First-principles data

Compound & Symmetry & Case & Method & Enthalpy of solution of Al substituting for B [eV] & E$_{sol}$(Al_B) at the solubility limit [eV] & Relaxation volume of Al on the B site [Å3] \\
\hline
orthorhombic Nb$_{5}$B$_{6}$ & Cmmm & isolated Al solute atom & r²SCAN & 2.02 & 2.35 & 10.0 \\